First-principles data

1. Al at the Σ13(431)[-111] symmetric tilt GB in bcc Mo, 0.99 solute atoms per nm²: GGA-PBEsol (remark: the same calculation in r2SCAN missed its lab check) segregation energy at the most favorable segregation site, referenced to the lowest-energy bulk Mo site (negative means segregation is favorable) -0.10 eV